First-principles data

Formula  Space group  System  Theory  Remark  Result
In6Al7  R-3m  (10-11) surface, 4.8 Å film  PBEsol  -  mean distance to the nearest neighbour 2.890 Å; distance between the film's outermost nuclei 4.318 Å; shortest distance between two atoms 2.731 Å
monoclinic CsC2N5  C2/c  (001) facet, 6.0 Å film  r²SCAN  -  mean distance to the nearest neighbour 1.529 Å; distance between the film's outermost nuclei 3.421 Å; shortest distance between two atoms 1.156 Å
monoclinic Sc2Ni6Si  C2/m  (110) facet, 8.6 Å film  r²SCAN  -  mean distance to the nearest neighbour 2.337 Å; distance between the film's outermost nuclei 7.385 Å; shortest distance between two atoms 2.199 Å
BiMnSe3  P21/m  (010) surface, 12.7 Å film  PBEsol  -  mean distance to the nearest neighbour 2.519 Å; distance between the film's outermost nuclei 11.82 Å; shortest distance between two atoms 2.308 Å
tetragonal NaBeP  P4/nmm  (101) facet, 13.0 Å film  HSE06  -  mean distance to the nearest neighbour 2.394 Å; distance between the film's outermost nuclei 12.36 Å; shortest distance between two atoms 2.109 Å
trigonal Ti3TaNb2Ru6  P-3m1  (10-10) facet, 7.6 Å film  r²SCAN  -  mean distance to the nearest neighbour 2.539 Å; distance between the film's outermost nuclei 6.213 Å; shortest distance between two atoms 2.436 Å
La2BiTe  I41/amd  (101) surface, 11.6 Å film  r²SCAN  -  mean distance to the nearest neighbour 3.176 Å; distance between the film's outermost nuclei 10.54 Å; shortest distance between two atoms 3.086 Å
hexagonal V4AuCuC2  P-6m2  (11-20) facet, 5.8 Å film  r²SCAN  -  mean distance to the nearest neighbour 2.110 Å; distance between the film's outermost nuclei 4.484 Å; shortest distance between two atoms 1.917 Å
orthorhombic BaMgO2  Pnma  (010) facet, 8.7 Å film  PBEsol  -  mean distance to the nearest neighbour 2.059 Å; distance between the film's outermost nuclei 6.973 Å; shortest distance between two atoms 1.842 Å
orthorhombic Ta3Al  Cmcm  (010) facet, 14.2 Å film  r²SCAN  -  mean distance to the nearest neighbour 2.767 Å; distance between the film's outermost nuclei 12.06 Å; shortest distance between two atoms 2.693 Å
tetragonal MgGa2SiN4  I-42m  (100) facet, 4.5 Å film  r²SCAN  -  mean distance to the nearest neighbour 1.805 Å; distance between the film's outermost nuclei 4.118 Å; shortest distance between two atoms 1.700 Å
Y3Pt2Si3  Cmcm  (010) surface, 10.3 Å film  r²SCAN  -  mean distance to the nearest neighbour 2.633 Å; distance between the film's outermost nuclei 8.115 Å; shortest distance between two atoms 2.339 Å
InP (indium phosphide)  -  film with its surfaces parallel to the (110) planes, about 10 Å thick, with Sb for the outermost P  PBEsol  -  mean distance to the nearest neighbour 2.563 Å; height between the outermost atoms 9.516 Å; distance from a replaced site to the nearest atom of the rest of the film 2.731 Å
orthorhombic Hf2ZrRhAu2Al3  Amm2  (010) facet, 11.6 Å film  r²SCAN  -  mean distance to the nearest neighbour 2.603 Å; distance between the film's outermost nuclei 10.13 Å; shortest distance between two atoms 2.499 Å
hexagonal Nb2RhAl3  P63/mmc  (10-10) facet, 13.5 Å film  r²SCAN  -  mean distance to the nearest neighbour 2.600 Å; distance between the film's outermost nuclei 12.15 Å; shortest distance between two atoms 2.463 Å
orthorhombic Rb2VCl3F  Immm  (100) facet, 8.4 Å film  HSE06  not the ground state  mean distance to the nearest neighbour 2.581 Å; distance between the film's outermost nuclei 6.656 Å; shortest distance between two atoms 2.002 Å
CrB-type LaGa  Cmcm  (100) facet, 8.9 Å film  r²SCAN  -  mean distance to the nearest neighbour 2.827 Å; distance between the film's outermost nuclei 6.899 Å; shortest distance between two atoms 2.556 Å
monoclinic ordered Sn0.5Ge0.5Se2  C2/c  atomically thin sheet, 1 layer  HSE06+D3  -  mean distance to the nearest neighbour 2.578 Å; height between the outermost atoms 3.087 Å; lattice constant a 6.389 Å; lattice constant b 7.409 Å
cubic ZrPtZnIn  F-43m  (110) facet, 6.9 Å film  r²SCAN  -  mean distance to the nearest neighbour 2.748 Å; distance between the film's outermost nuclei 5.694 Å; shortest distance between two atoms 2.689 Å
rhombohedral Ta3WC3  R3m  (11-20) facet, 4.6 Å film  r²SCAN  -  mean distance to the nearest neighbour 2.048 Å; distance between the film's outermost nuclei 3.131 Å; shortest distance between two atoms 1.986 Å
MgZnIn  P-6m2  (11-20) surface, 13.9 Å film  r²SCAN  -  mean distance to the nearest neighbour 2.823 Å; distance between the film's outermost nuclei 12.29 Å; shortest distance between two atoms 2.676 Å
trigonal SrLaZn2Si2  P-3m1  (11-20) facet, 8.4 Å film  r²SCAN  -  mean distance to the nearest neighbour 2.628 Å; distance between the film's outermost nuclei 6.481 Å; shortest distance between two atoms 2.322 Å
CaPd2Sn  -  film with its surfaces parallel to the (100) planes, about 8 Å thick (on the ordered crystal's own axes), with Al for the outermost Sn  PBEsol  -  mean distance to the nearest neighbour 2.580 Å; height between the outermost atoms 6.306 Å; distance from a replaced site to the nearest atom of the rest of the film 2.381 Å
ThCr2Si2-type BaRu2As2  I4/mmm  (101) surface, 11.8 Å film  r²SCAN  -  mean distance to the nearest neighbour 2.603 Å; distance between the film's outermost nuclei 10.64 Å; shortest distance between two atoms 2.370 Å